- orthorhombic Sc3Sn7 (Cmmm, No. 65): r2SCAN states at Fermi level with spin-orbit coupling 0.37 per eV per atom
- MnTeS (P3m1): r²SCAN+rVV10 states at Fermi level with spin-orbit coupling 0.34 per eV per atom
- orthorhombic BaAuIn2Ga (Imm2, No. 44): r2SCAN states at Fermi level with spin-orbit coupling 0.41 per eV per atom
- tetragonal Sc2TiAuN (P4/mmm, No. 123): r2SCAN states at Fermi level with spin-orbit coupling 0.57 per eV per atom